tetragonal RhYPO(101) slab (No. 129), thickness t = 10.5 Å by WC (remark: doubtful) → work function 4.35 eV
TaRu2Fe (Fm-3m), (110) surface, 6.5 Å film by DFT-r2SCAN → work function 4.69 eV
Mg2Y3Au3Zn (Amm2), (010) surface, 19.5 Å film by r2SCAN+SOC → work function 3.38 eV
ReBe2, (10-10) slab, ~11 Å thick, outermost Be replaced by Ga by DFT-PBEsol → work function 4.56 eV
tetragonal GaRhRuTa(100) slab (No. 119), thickness t = 6.2 Å by TM → work function 4.60 eV
SnPd2Hf, (110) slab, ~9 Å thick, outermost Hf replaced by Zr by rMS-RPBEl → work function 3.89 eV
tetragonal AlCu3Ni4(100) slab (No. 139), thickness t = 7.2 Å by HSE12s → work function 4.59 eV
Hf4ZnInC2 (P-6m2), (11-20) surface, 6.5 Å film by DFT-r2SCAN → work function 3.33 eV
orthorhombic NbTi2Si6(001) slab (No. 21), thickness t = 6.6 Å by DFT-r2SCAN → work function 3.87 eV
Ni4Co4Mn, (100) slab, roughly 11 angstroms thick, using the ordered phase's crystallographic axes, outermost nickel atoms replaced by platinum by DFT-PBEsol → work function 5.09 eV
tetragonal NiRhMg4(110) slab (No. 123), thickness t = 11.0 Å by TM → work function 4.06 eV
Ni5SiSe2, neutral Ni-on-Se antisite (NiSe) in a sheet, 32 atoms/cell by DFT-PBEsol (remark: doubtful) → work function 4.41 eV
V2IrC (R3m), (11-20) surface, 4.2 Å film by HSEsol → work function 4.32 eV
rhombohedral NiMnSTe (No. 160), two-dimensional crystal, 3L by DFT (LDA) (remark: doubtful) → work function 4.90 eV
tetragonal Al5In(110) slab (No. 123), thickness t = 8.3 Å by DFT-HSE06 → work function 4.24 eV
tetragonal rutile VO2(100) slab, thickness t = 6.8 Å by PBEsol+U → work function 6.14 eV [measured: VO2 (P21/c): work function = 4.81 eV]
tetragonal In5Co(100) slab (No. 140), thickness t = 3.5 Å by WC (remark: doubtful) → work function 3.45 eV
monoclinic Zr2YCa3N6(010) slab (No. 12), thickness t = 15.1 Å by MVS → work function 3.86 eV
Al2Ru3W, (110) slab, approximately 8 Å thick, {110} in cubic notation, with gallium replacing the outermost aluminum by DFT-r2SCAN → work function 4.83 eV
α-RuI3 (No. 148), two-dimensional crystal, 5L by rVV10 → work function 5.44 eV
orthorhombic CuPtLa2Mg4(010) slab (No. 38), thickness t = 6.5 Å by DFT-r2SCAN → work function 3.15 eV
Ti2Si (P-62m), (10-10) surface, 11.8 Å film by DFT (LDA) → work function 3.96 eV
trigonal Ni3Co8Fe(10-10) slab (No. 162), thickness t = 11.1 Å by optB88-vdW → work function 4.16 eV
CsCl-type PtSc(110) slab, thickness t = 13.8 Å by HSE12 → work function 3.64 eV